Simulation summary

r2SCAN+rVV10 run on tetragonal ordered HgGe₀.₅Si₀.₅As₂ (space group No. 82) finished: net magnetization = 0.00 Bohr magnetons per atom